Crystal	Space group	Case	Functional	Remark	Result
Hf1 N5 Nb1 Zr3	Cm	-	DFT-HSE06	-	density of states within about 0.4 eV of the Fermi level 0.274 states/eV per atom
Al1 Hf3 N1	Cmcm	Ru-on-Hf substitution (15-fold site), sublattice concentration 1/18	PET-OMat-S (machine-learned potential)	-	substitution energy 1.31 eV
Nb4 Ru1 (0 0 1) surface	C2/m	8.5 Å thin film	DFT-HSE06	-	theoretical band gap 0.00 eV
Hg3S2Se	Cc	(010) surface, 6.3 Å film	SevenNet-l3i5 (machine-learned potential)	-	surface energy 0.16 J/m2
Fe11Si5	Pm-3m	Cu substituting for Si (site 2 of 3), 1 in 10	HSE12	-	density of states within about 0.4 eV of the Fermi level 0.251 states/eV per atom; spin polarisation near the Fermi level -13.91 %; net spin moment of the cell 57.99 μB; largest spin moment on one atom 3.159 μB
Al1 As1 Ga1 P1 (11$\bar{2}$0) surface	P3m1	3.9 Å thin film	PBEsol+D3	-	ionization energy 5.74 eV
Mg1 O8 Sn3 Zn1	Cm	neutral missing Sn atom (site 2 of 2), 26-site supercell	DFT-HSE06	doubtful	theoretical widest gap near the Fermi level 1.335 eV
ordered AlP$_{0.4}$Sb$_{0.6}$	Imm2	-	r²SCAN+SOC	-	hole mass (harmonic mean over directions) 0.310 m_e
Sc3ZrO	Pm-3m	neutral Sc interstitial, 35-atom cell, from the pure elements	DFT-r2SCAN	-	formation energy 3.43 eV
B3 C5 Ce4	Pmm2	-	SevenNet-0 (machine-learned potential)	-	shear modulus (Hill average) 55.40 GPa; Young's modulus (Hill average) 145.5 GPa; highest zone-centre vibration of the computed cell 1072 cm⁻¹; Poisson's ratio (Hill average) 0.313; longitudinal speed of sound in a polycrystal 5.434 km/s; transverse speed of sound in a polycrystal 2.836 km/s
Pt4 Rh1	R$\bar{3}$m	-	SOGGA	-	theoretical band gap 0.00 eV
ordered SnS$_{0.75}$Se$_{1.25}$	P3m1	-	DSH	-	theoretical widest gap near the Fermi level 1.641 eV; theoretical gap between filled and empty levels 1.641 eV